According to PET-OMat-S (machine-learned potential), rhombohedral CsAcSeTe (R3m, no. 160) has a frequency of the lowest Γ-point optical mode (negative values denote imaginary frequencies) of 43.94 cm-1.
According to hybrid DFT (HSE06), rhombohedral InSbGeTe$_{4}$ (R3m, no. 160) (+2% (0001) biaxial strain) has a computed E$_{g}$^dir of 0.863 eV.
According to PET-OMat-S (machine-learned potential), tetragonal V$_{2}$CuGa (P4/mmm, no. 123) has a frequency of the lowest Γ-point optical mode (negative values denote imaginary frequencies) of 172.3 cm-1.
According to hybrid DFT (HSE06), Au2NiIn (I4/mmm) (remark: doubtful: it includes the strain energy of another functional's geometry) has a formation energy from the elements of -0.07 eV/atom.
At the TASK level, trigonal RbKZn$_{2}$Bi$_{2}$ (P$\bar{3}$m1, no. 164) (remark: doubtful: the gap is so narrow that the bands may be crossed or inverted) shows a computed E$_{g}$ of 0.12 eV.
At the PET-OMAD-S (machine-learned potential) level, rhombohedral YInSe$_{2}$ (R$\bar{3}$m, no. 166) shows a formation energy from the elements of -1.29 eV/atom.
According to DFT (r2SCAN), cubic TiNH (F$\bar{4}$3m, no. 216) (lattice parameters set to ZrNH values) has a mean nearest-neighbour (NN) spacing of 2.169 Å and a mean distance between the titanium site and the 8 closest atoms of 2.169 Å.
At the DFT (r2SCAN) level, α-TiCr$_{2}$ (+3.38% shear deformation between [001] and [110]) (remark: without LO-TO splitting) shows a maximum zone-center phonon frequency (no LO-TO splitting) of 411 cm-1.
At the PET-OMat-S (machine-learned potential) level, Ba2SrIn (P4/mmm) shows a frequency of the lowest Γ-point optical mode (negative values denote imaginary frequencies) of 43.83 cm-1.
According to DFT (r2SCAN), PdAuZn (Cm) has a shortest center-to-vertex distance in the Zn coordination polyhedron of 2.625 Å and a maximum first-shell Zn–neighbour separation r$_{max}$ of 2.959 Å.
According to DFT-PBEsol, tetragonal Zn$_{2}$SnTe$_{4}$ (I$\bar{4}$, no. 82) has an elastic stiffness coefficient c$_{33}$ of 48.29 GPa, an elastic stiffness coefficient c$_{44}$ of 24.59 GPa, a Voigt-Reuss-Hill Poisson ratio ν$_{VRH}$ of 0.258, a polycrystalline longitudinal sound velocity of 3.150 km/s, a polycrystalline transverse sound velocity of 1.800 km/s and a Debye characteristic temperature from elastic data of 189.9 K.
At the PET-OMAD-S+D3(BJ) (machine-learned potential) level, rhombohedral RbSr$_{2}$TlI$_{6}$ (R3, no. 146) shows a volume of 44.0 Å3/atom.
At the MACE-MPA-0 (machine-learned potential) level, rhombohedral Ge$_{6}$SiC (R3m, no. 160) (+1% axial strain in the [0001] direction) shows a volume of 20.3 Å3/atom.
According to DFT (r2SCAN), monoclinic YAgPb$_{2}$S$_{4}$ (P2/m, no. 10) has a frequency of the lowest Γ-point optical mode (negative values denote imaginary frequencies) of 11.12 cm-1, a relative permittivity ε$_{r}$ (electronic contribution, averaged over directions) of 9.290 and a zero-frequency electronic refractive index (directional average) of 3.048.
At the r2SCAN+SOC level, tetragonal IrRhIn$_{2}$ (P4/mmm, no. 123) shows an electronic DOS in a window of about ±0.4 eV centered on the Fermi energy of 0.414 states/eV per atom and an energy relative to the composition-weighted average of RhIn and IrIn in their Pm$\bar{3}$m forms of -9.129 meV/atom.
At the DFT-PBEsol level, rhombohedral Sr$_{2}$AgAs (R$\bar{3}$m, no. 166) (lattice parameters set to Sr$_{2}$AgP values) shows a computed E$_{g}$^dir of 0.305 eV.
According to DFT (r2SCAN), hexagonal CaAuSb (P6$_{3}$mc, no. 186) (-2.4% axial strain in the [1$\bar{1}$00] direction) (remark: without LO-TO splitting) has a maximum zone-center phonon frequency (no LO-TO splitting) of 211 cm-1.
At the DFT (r2SCAN) level, Au2AsPSe8 (C2) shows a formation energy from the elements of -0.03 eV/atom.
According to DFT-PBEsol, hexagonal Y$_{3}$PtGa$_{3}$Si$_{2}$ (P$\bar{6}$2m, no. 189) has a volume of 18.8 Å3/atom.
At the MVS level, monoclinic BeCuAlSe$_{3}$ (Cm, no. 8) (remark: doubtful) shows an effective mass of electrons of 0.43 m₀.
According to DFT (r2SCAN), hexagonal Mg$_{3}$Y$_{3}$RhSi$_{2}$ (P$\bar{6}$2m, no. 189) has a resistivity ρ at 300 K of 40.5 μΩ cm.
According to hybrid DFT (HSE06), orthorhombic ordered In$_{0.6}$Al$_{0.4}$Sb (Imm2, no. 44) has a computed E$_{g}$^dir of 1.010 eV.
According to MACE-MPA-0 (machine-learned potential), orthorhombic BeMg$_{4}$Se$_{3}$Te$_{2}$ (Imm2, no. 44) has a G$_{H}$ of 18.41 GPa, a VRH-averaged elastic modulus E of 49.04 GPa, a Voigt-Reuss-Hill Poisson ratio ν$_{VRH}$ of 0.332, a polycrystalline longitudinal sound velocity of 4.504 km/s, a polycrystalline transverse sound velocity of 2.261 km/s and a Debye characteristic temperature from elastic data of 249.9 K.
According to DD-r2SCANH, hexagonal ordered GaSe$_{0.75}$S$_{0.25}$ (P6$_{3}$mc, no. 186) has a computed E$_{g}$ of 2.31 eV.
According to DFT-PBEsol, monoclinic Sn$_{2}$Pb$_{2}$S$_{3}$Se (Cm, no. 8) has a lattice parameter a of 13.77 Å, a unit-cell edge length b of 4.150 Å, a unit cell dimension c of 7.193 Å, a calculated density of 6.786 g/cm3, a mean nearest-neighbour (NN) spacing of 2.879 Å and a cell angle beta (conventional cell) of 99.97 °.
According to SevenNet-0 (machine-learned potential), orthorhombic Ca$_{2}$NiP (Amm2, no. 38) has a frequency of the lowest Γ-point optical mode (negative values denote imaginary frequencies) of 131.6 cm-1.
At the DFT (r2SCAN) level, MgSc2HfO6 (R3) shows a computed E$_{g}$^dir of 5.179 eV.
According to hybrid DFT (HSE06), rhombohedral LuRhF$_{6}$ (R$\bar{3}$, no. 148) (remark: doubtful: it relaxed to a cell whose proportions differ from the given one's by over 8%) has a Debye characteristic temperature from elastic data of 268.0 K.
At the DFT-PBEsol level, orthorhombic Sr$_{2}$IrPtN$_{2}$ (Pmmm, no. 47) shows a bulk modulus of 116 GPa.
According to HLE17, tetragonal Cs$_{2}$MoF$_{5}$ (P4/mmm, no. 123) (remark: not the ground state; doubtful) has an effective mass of electrons of 0.89 m₀.
According to r2SCAN+D4, CaGa2SiP3N (Cm) has an effective mass of electrons of 0.19 m₀.
According to DFT-PBEsol, rhombohedral BaCu$_{2}$Ni (R3m, no. 160) has a formation energy from the elements of -0.01 eV/atom.